First-principles data

DFT-PBE gives Ca4Rh7As6 (Im-3m) a net magnetic moment μ of 0.00 Bohr magnetons per atom.
DFT (r2SCAN) gives manganese mononitride (Cccm) a net magnetic moment μ of 0.00 Bohr magnetons per atom.
hybrid DFT (HSE06) gives SiONH (P3<sub>2</sub>) a net magnetic moment μ of 0.00 Bohr magnetons per atom.
DFT (r2SCAN) gives Li7Ni2Rh5B4 (Cmmm) a net magnetic moment μ of 0.00 Bohr magnetons per atom.
r²SCAN+rVV10 predicts that Hg2PO3F (Ibam) has a net magnetic moment μ of 0.00 Bohr magnetons per atom.
DFT-PBEsol gives Lu<sub>3</sub>CuSiS<sub>7</sub> (P6<sub>3</sub>) a net magnetic moment μ of 0.00 Bohr magnetons per atom.
DFT-PBE gives Ca<sub>2</sub>NiZn<sub>6</sub> (R-3m) a net magnetic moment μ of 0.00 Bohr magnetons per atom.
DFT (r2SCAN) predicts that RbSmO<sub>2</sub> (R-3m) (remark: 4f moments left out) has a net magnetic moment μ of 0.00 Bohr magnetons per atom.